Computed values

## CaSb<sub>2</sub>O<sub>4</sub> (P4<sub>2</sub>/mbc, tetragonal)
r2SCAN, for its lowest face results
surface energy γ: 0.38 J m⁻²
surface IP: 5.88 eV

## strontium oxide (P6<sub>3</sub>/mmc, hexagonal), (11-216) surface plane
learned potential, on a structure that it relaxed and DFT didn't results
E<sub>ads</sub>(C) from an ML potential on its own relaxed geometry without DFT relaxation: 4.44 eV

## CsTa2O5F (P41212)
r²SCAN results
calculated band gap: 4.5 eV

## TaRu<sub>7</sub> (P-6m2, hexagonal)
r²SCAN results
mass density: 13.16 g/cm^3
energy above the lowest-energy combination of other phases: 39 meV/atom
cohesive energy per atom: 6.60 eV atom⁻¹
electronic density of states at the Fermi level N(E<sub>F</sub>): 1.02 per eV per atom

## vanadium(III) sulfide (P2<sub>1</sub>/m, monoclinic), (10-1) surface plane
r²SCAN results
r2SCAN molecular adsorption energy of CH<sub>4</sub>: -0.08 eV

## Ge<sub>5</sub>O(AsO<sub>4</sub>)<sub>6</sub> (R-3, rhombohedral)
r2SCAN+rVV10, averaged at 300 K results
avg. m<sub>h</sub>*: 4.74 mₑ

## copper indium telluride (I-42d, tetragonal)
the study of doping limits (r2SCAN, against HSE06's band edges) results
p-type doping limit above the VBM: -0.31 eV
E<sub>C</sub> − E<sub>F</sub> at the n-type doping limit: 0.22 eV

## Rb<sub>4</sub>Ta<sub>5</sub>W<sub>10</sub>N<sub>20</sub> (Amm2, orthorhombic)
r2SCAN+rVV10 results
mass density: 12.03 g/cm^3
energy above the lowest-energy combination of other phases: 35 meV/atom
cohesive energy per atom: 6.57 eV atom⁻¹
electronic density of states at the Fermi level N(E<sub>F</sub>): 0.10 per eV per atom

## Al<sub>3</sub>TaN<sub>4</sub> (P6<sub>3</sub>/mmc, hexagonal)
r2SCAN, quasi-harmonic to first order results
r²SCAN orientation-averaged coefficient of linear thermal expansion at 300 K: 6.4 ×10⁻⁶ K⁻¹
r2SCAN average linear TEC in the range 300–1000 K: 8.2 ×10⁻⁶ K⁻¹
thermodynamic Gruneisen parameter γ<sub>th</sub> at T = 300 K from the r2SCAN meta-GGA: 1.76
α<sub>V</sub> B<sub>T</sub> (300 K, r²SCAN): 5.53 MPa/K
axial thermal expansivity along a at T = 300 K from r²SCAN: 6.1 ×10⁻⁶ K⁻¹
linear thermal expansion coefficient along the b axis at 300 K (r2SCAN): 6.1 ×10⁻⁶ K⁻¹

## ScZrBi2 (P-3m1), (10-10) surface
r²SCAN results
remark: on (10−10), with the saddle 0.18 eV below the gas
r2SCAN E<sub>act</sub> for surface dissociation of NH<sub>3</sub> (gas-phase initial state): 0.00 eV

## NaLi2Ge3SeS5 (P-1)
HSE results
net magnetization: 0.0 μB per atom

## NaAgPdCl<sub>4</sub> (Pcca, orthorhombic), substitutional sulfur impurity at the chlorine site
the study of a defect (r2SCAN+rVV10, against HSE06's band edges) results
defect formation energy E<sub>f</sub> (E<sub>F</sub> at midgap, most favorable chemical potentials): 1.43 eV

## Lu<sub>5</sub>Pd<sub>2</sub>Cu<sub>2</sub> (I4/mmm, tetragonal), (110) surface plane
r²SCAN results
surface energy per unit area: 1.2 J m⁻²

## TiAl3-type TaNi<sub>3</sub>, carbon interstitial defect
r²SCAN results
binding energy (BE) of one additional C atom: -1.15 eV
volume change on inserting one C atom: 9.0 Å^3
net spin moment change of the simulation cell after inserting one carbon atom: 0.00 μ_B

## Ru<sub>2</sub>Ta<sub>3</sub>O<sub>10</sub> (P4<sub>2</sub>/mnm, tetragonal)
r²SCAN results
V/N: 11 Å3/atom

## Li<sub>12</sub>Zr<sub>26</sub>N<sub>39</sub> (P-3, trigonal)
r²SCAN results
shear modulus G: 79 GPa
Young's modulus: 198 GPa

## ZrBiPo<sub>2</sub> (I4/mcm, tetragonal), without spin polarization
r2SCAN+D4 results
mass density: 9.73 g/cm^3
electronic density of states at the Fermi level N(E<sub>F</sub>): 0.867 per eV per atom

## ordered GaTe<sub>0.25</sub>Se<sub>0.75</sub> (P3m1, trigonal)
the study of doping limits (r2SCAN+rVV10, against HSE06's band edges) results
p-type doping limit above the VBM: -0.76 eV

## NaSr<sub>5</sub>Ca<sub>2</sub>MnMo<sub>7</sub>O<sub>32</sub> (P-4, tetragonal), (001) surface plane
r2SCAN+rVV10 results
remark: from the mean of two faces 0.5 eV apart
ionisation potential from a semi-local functional: 7.59 eV
CBM depth below vacuum (semi-local functional): 6.16 eV

## HgVO3 (P1)
r2SCAN+rVV10 results
net magnetization: 0.0 μB per atom

## Cd<sub>2</sub>ZnSe<sub>3</sub> (Imm2, orthorhombic)
derived from HSE06, and from the study of doping limits (r2SCAN+rVV10, against HSE06's band edges) results
width of the Fermi-level window between the doping limits: 2.63 eV

## germanium selenide (Pnma, orthorhombic)
r2SCAN+rVV10 results
net magnetization: 0.0 μB per atom

## CaCo(BO<sub>3</sub>)<sub>2</sub> (R-3, rhombohedral)
r²SCAN results
bulk elastic modulus: 141 GPa

## Dy<sub>10</sub>TiSi<sub>9</sub>O<sub>34</sub> (Cm, monoclinic)
r²SCAN results
V/N: 13 Å3/atom